Calculated properties

cubic diamond (C), substitutional Be dopant adjacent to a C interstitial (Be_{C}–C_{i}), charge -1, spin 1/2, about C1 symmetry, nucleus: Be with 5 C at 1.59 to 1.82 Å, part of the defect, 1.59 Å from the atom with the most spin | hybrid DFT (HSE06) (remark: this charge is never the stable one) | isotropic ⁹Be hyperfine coupling a: 3.03 MHz | axial ⁹Be hyperfine coupling b (A∥ = a + 2b): -0.99 MHz | quadrupole coupling eQVzz/h of ⁹Be: 1.25 MHz | field-gradient asymmetry η: 0.16 | net spin on the atom (in its Voronoi cell): 0.010 electrons | net s spin on the atom (in its PAW sphere): -0.002 electrons
h-BN [P63/mmc], B on N's site next to Be on B's site, at the measured lattice, charge 0, spin 1/2, about Cs symmetry, nucleus: Be with 3 N at 1.59 to 1.92 Å, part of the defect, 2.15 Å from the atom with the most spin | PBEsol on HSE06 geometries | isotropic ⁹Be hyperfine coupling a: -6.12 MHz | axial ⁹Be hyperfine coupling b (A∥ = a + 2b): -1.52 MHz | net spin on the atom (in its Voronoi cell): 0.083 electrons
β-Ga2O3, Be substitutional on Ga (Be_{Ga}), charge +1, spin 1, on the Ga site with 4 O at a mean 1.84 Å, about C1 symmetry, nucleus: Be with 4 O at 1.59 to 1.79 Å, part of the defect, 1.79 Å from the atom with the most spin | r²SCAN on HSE06 geometries (remark: a lower, rearranged state exists) | isotropic ⁹Be hyperfine coupling a: 3.32 MHz | axial ⁹Be hyperfine coupling b (A∥ = a + 2b): 0.54 MHz | quadrupole coupling eQVzz/h of ⁹Be: -0.84 MHz | net spin on the atom (in its Voronoi cell): -0.016 electrons
wurtzite GaN [P63mc, hexagonal], Be substitutional on Ga adjacent to a Be substitutional on Ga (Be_{Ga}–Be_{Ga}), charge -1, spin 1/2, about Cs symmetry, nucleus: Be with 4 N at 1.77 to 1.83 Å, part of the defect, 1.77 Å from the atom with the most spin | r²SCAN on HSE06 geometries | isotropic ⁹Be hyperfine coupling a: 4.80 MHz | axial ⁹Be hyperfine coupling b (A∥ = a + 2b): -1.04 MHz | quadrupole coupling eQVzz/h of ⁹Be: 0.24 MHz | net spin on the atom (in its Voronoi cell): -0.008 electrons